Computed values

When Nb2Ti3Ir (R-3m) (on the lattice of Zr2Ti3Ir) is calculated with HISS, the electronic DOS in a window of about ±0.2 eV centered on the Fermi energy is 0.544 states/eV per atom.
We ran r2SCAN on HfZrCSb (P-6m2, No. 187) and found that its electronic DOS in a window of about ±0.2 eV centered on the Fermi energy is 0.454 states/eV per atom.
We ran SOGGA on HfTi2InC (P4/mmm, No. 123) and found that its electronic DOS in a window of about ±0.2 eV centered on the Fermi energy is 0.703 states/eV per atom, its isotropic shear modulus μ (Hill approximation) is 97.57 GPa, its E_Hill is 243.3 GPa, its stiffness matrix element C11 is 307.2 GPa, its stiffness matrix element C12 is 90.76 GPa and its stiffness matrix element C13 is 75.44 GPa.
When Nb6RuAu (Pm-3, No. 200) is calculated with BLYP, the electronic DOS in a window of about ±0.2 eV centered on the Fermi energy is 0.845 states/eV per atom.